ωB97X-D3(BJ) run on gaseous Mg(EtCp)(NH2)⁺, doublet, cation of: amido(ethylcyclopentadienyl)magnesium finished: shortest central atom–ligand distance d(Mg–C) = 2.229 Å, longest center-to-ligand Mg–C distance = 2.243 Å, distance between Mg and N = 2.090 Å, EtCp-Mg-N angle = 179 degrees